Computed values

AuIn₂Ti in P4/mmm, under uniaxial strain of -3.6% in the [001] direction | DFT (r2SCAN) | volume 19.0 A^3/atom
open-framework Si (Si24) in Cmcm, -0.8% uniaxial strain along [010] | GFN1-xTB (tight binding) (remark: without LO-TO splitting) | highest phonon wavenumber at q = 0 (without LO–TO splitting) 485 cm^-1; vs lab value: unstrained Si (diamond, Fd-3m): highest zone-centre phonon 15.56 THz, or 519 cm⁻¹ (Raman spectroscopy)
Hf₂In₃Mg₃Zr₄ in P-1 | PET-OMAD-S (machine-learned potential) | heat of formation -0.18 eV per atom
CaMg2Al2Se6 in P1 | optB86b-vdW (remark: doubtful: it includes the strain energy of another functional's geometry) | heat of formation -1.14 eV per atom